Computed values

Q: What does r²SCAN+U give for a neutral vacant Ni site in Ca$_4$Ni$_{11}$FeO$_{16}$ (P1, triclinic)?
A: The change of the net moment by a vacancy is 2 μB.

Q: What does DFT-r2SCAN give for a neutral Ni vacancy in Ni9Al6Si10 (R3m)?
A: The change of the net moment by a vacancy is 0.00 μB.

Task: estimate the DFT-r2SCAN result for a neutral vacant Ba site in BaIrZn$_2$ (Cmcm, orthorhombic).
Answer: change of the net moment by a vacancy 0.00 μB

Q: What does DFT-r2SCAN give for a neutral vacant Co site in Mn$_4$Co$_4$Ni$_4$GeSi$_3$ (P4mm, tetragonal)?
A: The change of the net moment by a vacancy is -2.2 μB.

Q: What does DFT-r2SCAN give for a neutral vacant Se site in KPdSe (P2$_1$/c, monoclinic)?
A: The change of the net moment by a vacancy is 0.01 μB.

Task: estimate the r²SCAN+rVV10 result for a neutral vacant Te site in K$_5$LaBi$_4$Te$_{10}$ (C2/m, monoclinic).
Answer: change of the net moment by a vacancy 0.00 μB

Task: estimate the DFT-r2SCAN result for a neutral vacant C site in ScNbC$_2$ (R$\bar{3}$m, rhombohedral).
Answer: change of the net moment by a vacancy 0.00 μB

Q: What does DFT-r2SCAN give for a neutral vacant Ni site in GdNi$_3$ (P3m1, trigonal)?
A: The change of the net moment by a vacancy is 0.98 μB.

Task: estimate the DFT-r2SCAN result for a neutral O vacancy in KNbTeO6 (P312).
Answer: change of the net moment by a vacancy 0.00 μB

Q: What does DFT-r2SCAN give for a neutral O vacancy in MgZn2BeO4 (I-42m)?
A: The change of the net moment by a vacancy is 0.00 μB.

Q: What does DFT-r2SCAN give for a neutral C vacancy in ScTi2V3Ga3C3 (Cmc21)?
A: The change of the net moment by a vacancy is 3.06 μB.

Task: estimate the r²SCAN+U result for a neutral vacant O site in Sr$_2$FeTiO$_6$ (R$\bar{3}$m, rhombohedral).
Answer: change of the net moment by a vacancy 2 μB

Task: estimate the DFT-r2SCAN result for a neutral vacant Ga site in CaAuGa (Pnma, orthorhombic).
Answer: change of the net moment by a vacancy 0.00 μB

Task: estimate the DFT-r2SCAN result for a neutral vacant Ga site in HfAuGa (P$\bar{6}$m2, hexagonal).
Answer: change of the net moment by a vacancy 0.00 μB

Task: estimate the DFT-r2SCAN result for a neutral vacant O site in Tl$_3$Ru$_4$O$_{14}$ (C2, monoclinic).
Answer: change of the net moment by a vacancy 0.56 μB

Task: estimate the r²SCAN+rVV10 result for a neutral vacant Ag site in K$_2$AgBi (Cmcm, orthorhombic).
Answer: change of the net moment by a vacancy 1 μB

Q: What does DFT-r2SCAN give for a neutral vacant Ni site in TiNiPd$_2$ (P4/mmm, tetragonal)?
A: The change of the net moment by a vacancy is 0.00 μB.

Q: What does DFT-r2SCAN give for a neutral vacant Cd site in BaCd$_4$Al$_{12}$S$_{21}$ (Fmm2, orthorhombic)?
A: The change of the net moment by a vacancy is 0.00 μB.

Q: What does r²SCAN+rVV10 give for a neutral vacant Zn site in Zn$_2$GeTe$_4$ (I$\bar{4}$, tetragonal)?
A: The change of the net moment by a vacancy is 2 μB.

Task: estimate the DFT-r2SCAN result for a neutral vacant O site in orthorhombic LaBO$_3$.
Answer: change of the net moment by a vacancy 0.00 μB

Task: estimate the DFT-r2SCAN result for a neutral vacant S site in NaCa$_3$SiS$_3$ (P$\bar{4}$2m, tetragonal).
Answer: change of the net moment by a vacancy 0.00 μB

Q: What does r²SCAN+U give for a neutral vacant O site in garnet-type Co$_3$Al$_2$Si$_3$O$_{12}$?
A: The change of the net moment by a vacancy is 0.00 μB.

Task: estimate the r²SCAN+U result for a neutral vacant Ni site in Ni$_5$MnO$_6$ (C2/m, monoclinic).
Answer: change of the net moment by a vacancy 0.00 μB

Q: What does DFT-r2SCAN give for a neutral N vacancy in SrHfN2 (P63/mmc)?
A: The change of the net moment by a vacancy is 0.00 μB.

Task: estimate the DFT-r2SCAN result for a neutral vacant O site in BaZrTeO$_6$ (P312, trigonal).
Answer: change of the net moment by a vacancy 0.00 μB

Task: estimate the r²SCAN+rVV10 result for a neutral vacant Cs site in Cs$_3$NaSe (Pm$\bar{3}$m, cubic).
Answer: change of the net moment by a vacancy 0.97 μB

Task: estimate the DFT-r2SCAN result for a neutral vacant Pt site in Li$_8$BaPt$_4$ (I4/mmm, tetragonal).
Answer: change of the net moment by a vacancy 0.00 μB

Q: What does DFT-r2SCAN give for a neutral O vacancy in SrIn2O4 (Pnma)?
A: The change of the net moment by a vacancy is 0.00 μB.

Task: estimate the DFT-r2SCAN result for a neutral vacant N site in CuNi$_{14}$CoTh$_{16}$N$_{32}$ (I4/m, tetragonal).
Answer: change of the net moment by a vacancy -0.12 μB

Task: estimate the DFT-HSE06 result for a neutral O vacancy in InAsO4 (I-4).
Answer: change of the net moment by a vacancy 0.00 μB

Task: estimate the r²SCAN+rVV10 result for a neutral vacant Ag site in LiTlAgInSe$_4$ (I$\bar{4}$, tetragonal).
Answer: change of the net moment by a vacancy 0.00 μB

Task: estimate the r²SCAN+rVV10 result for a neutral vacant Cu site in K$_2$CuVTe$_4$ (Fddd, orthorhombic).
Answer: change of the net moment by a vacancy 0.00 μB